{"formula": "GeAs₂Te₄", "sg": "R3̄m, rhombohedral", "case": "antimony dopant on an arsenic site (Sb_As), 1/8 substitution", "xc": "rSCAN", "remark": "doubtful: it includes the strain energy of another functional's geometry", "ΔE_sub [eV]": -0.28}
{"formula": "Mg₈SrBa₃", "sg": "P3m1, trigonal", "case": "lanthanum dopant on a barium site (La_Ba) (next to 3 Ba, 12 Mg and 1 Sr), 1/9 substitution", "xc": "r²SCAN+SOC", "remark": "doubtful: it includes the strain energy of another functional's geometry", "ΔE_sub [eV]": 0.07}
{"formula": "AlIn₄N₂As₃", "sg": "Cm, monoclinic", "case": "tin dopant on an indium site (Sn_In) (next to 4 As), 1/12 substitution", "xc": "HSE", "ΔE_sub [eV]": 0.29}
{"formula": "C15 Cr₂Nb", "case": "tantalum dopant on a chromium site (Ta_Cr), 1/16 substitution", "xc": "r²SCAN", "ΔE_sub [eV]": 0.09}
{"formula": "CrWO₄", "sg": "Cmmm, orthorhombic", "case": "bismuth dopant on a tungsten site (Bi_W), 1/4 substitution", "xc": "mBEEF", "remark": "not the ground state; doubtful: it includes the strain energy of another functional's geometry", "ΔE_sub [eV]": 2.94}
{"formula": "In₃Cs", "sg": "F222, orthorhombic", "case": "lead dopant on an indium site (Pb_In) (6-fold site), 1/18 substitution", "xc": "GGA-PBEsol", "ΔE_sub [eV]": 0.34}
{"formula": "β-B₃Si", "case": "bismuth dopant on a silicon site (Bi_Si) (site 1 of 2), 1/16 substitution", "xc": "GGA-PBEsol", "ΔE_sub [eV]": 2.72}
{"formula": "Mo₃TaGe₄Si₄", "sg": "Pm, monoclinic", "case": "gallium dopant on a silicon site (Ga_Si) (next to 3 Ge, 3 Mo, 2 Si and 2 Ta), 1/8 substitution", "xc": "r²SCAN", "ΔE_sub [eV]": 0.78}